With r2SCAN+rVV10, we obtain for monoclinic Sn2SbCl7 (C2/c, No. 15) a nearest neighbours (Sb–Cl) of 2.43 Å and a nearest neighbours (Sn–Cl) of 2.46 Å. With r2SCAN, we obtain for tetragonal MnFePd4Ga2 (P4/mmm, No. 123) a nearest neighbours (Fe–Pd) of 2.63 Å, a nearest neighbours (Pd–Ga) of 2.63 Å and a nearest neighbours (Mn–Pd) of 2.68 Å.